Calculated properties

Calculations on a substitutional Lu impurity at the Hf site in cubic hafnium pyrovanadate in Pa-3 (1 in 4) with r2SCAN+D3(BJ)-ATM yield a calculated widest gap in the density of states around EF of 3.034 eV and a calculated HOMO-LUMO energy gap ΔEHL of 0.000 eV.
With BEEF-vdW, we obtain for the Hf4CuP (101) surface in P4/mcc (6.0 Å film) a work function of 3.79 eV.
With PET-OMAD-S (machine-learned potential), we obtain for Sc2PBi in R-3m a volume of 21.7 Å³/atom.
Calculations on Ba3CaRu2O9 in P63/mmc with DFT (r2SCAN) (remark: not the ground state) yield a formation energy of -2.35 eV/atom.
Calculations on TiPdNiAl in F-43m with HISS yield a mean density of states in a window of roughly ±0.4 eV centred on EF of 0.517 states/eV per atom.
With hybrid DFT (HSE06), we obtain for Y2Ag2SeSTe2 in Cm a calculated bandgap energy of 2.37 eV.
Calculations on a substitutional Sb impurity at the Te site (4-fold site) in K6InTe4Cl in P63mc (1 in 8) with DFT-PBEsol yield a ΔE_sub of 2.11 eV.
With PET-OMat-S (machine-learned potential), we obtain for MgLa2Co2 in P4/mbm a VRH shear modulus G of 23.39 GPa, a Hill-averaged Young's modulus of 60.58 GPa, a C11 of 65.51 GPa, a C12 of 40.17 GPa, a C13 of 35.88 GPa and a C33 of 92.28 GPa.
With N12, we obtain for Rb3As2 in C2/c (remark: doubtful: it includes the strain energy of another functional's geometry) a formation energy of -0.20 eV/atom.
Calculations on MoPt4 in I4/m with DFT-PBEsol yield a formation energy of -0.29 eV/atom.
With DFT-PBEsol, we obtain for a neutral B vacancy (site 3 of 3) in Ta2NbMoB4 in Amm2 (24-atom cell) a mean density of states in a window of roughly ±0.4 eV centred on EF of 0.276 states/eV per atom.
Calculations on a neutral In vacancy (9-fold site) in La3NiIn5 in P31m (27-atom cell, from the pure elements) with hybrid DFT (HSE06) (remark: doubtful: it includes the strain energy of another functional's geometry) yield a formation energy E_f of 1.29 eV.
Calculations on Ta3Ni4 in I4/mmm with MACE-MPA-0 (machine-learned potential) yield a formation energy of -0.26 eV/atom.
With r2SCAN-L, we obtain for a substitutional Zr impurity at the Hf site in SrHfPt in P4/nmm (1 in 8) (remark: doubtful: it includes the strain energy of another functional's geometry) a ΔE_sub of 0.05 eV.
With optB88-vdW, we obtain for a substitutional I impurity at the Te site (site 2 of 2) in Y3SnTe2 in C2/c (1 in 12) a mean density of states in a window of roughly ±0.4 eV centred on EF of 0.373 states/eV per atom.
With hybrid DFT (HSE06), we obtain for BaMgLaBiO5 in Imm2 a calculated bandgap energy of 3.61 eV.
With MACE-MPA-0 (machine-learned potential), we obtain for a neutral V vacancy in VMn2Al5 in I4/mmm (32-atom cell, from the pure elements) a formation energy E_f of 0.93 eV.
Calculations on Co5Ir7 in Cmmm with DFT (r2SCAN) yield a bulk modulus K of 283 GPa.
With DFT (r2SCAN), we obtain for the (110) surface of Ga2V2O7 in C2/m (9.7 Å film) a mean nearest-neighbor separation of 1.801 Å, a film thickness measured between the outermost atomic centers of 8.998 Å and a minimum interatomic distance of 1.661 Å.
With DFT (r2SCAN), we obtain for TaBSe in R-3m (remark: doubtful: it includes the strain energy of another functional's geometry) a formation energy of -0.87 eV/atom.
Calculations on a neutral C interstitial in HfFe5 in F-43m (24-atom cell) with DFT (r2SCAN) yield a mean density of states in a window of roughly ±0.4 eV centred on EF of 0.473 states/eV per atom, a spin polarization near EF of -21.50 %, a total magnetization of the cell of 47.09 Bohr magnetons and a largest on-site spin moment of 3.110 Bohr magnetons.
Calculations on a neutral Si vacancy in ThCr2Si2-type LaCo2Si2 in I4/mmm (25-atom cell) with AM05 yield a mean density of states in a window of roughly ±0.4 eV centred on EF of 0.785 states/eV per atom.
Calculations on DyCu4Al8 in C2/m with DFT (r2SCAN) yield a mean density of states in a window of roughly ±0.4 eV centred on EF of 0.334 states/eV per atom, a spin polarization near EF of -29.70 % and a largest on-site spin moment of 4.767 Bohr magnetons.
With MACE-MPA-0 (machine-learned potential), we obtain for BaYAgSSe2 in Cmcm a volume of 26.4 Å³/atom.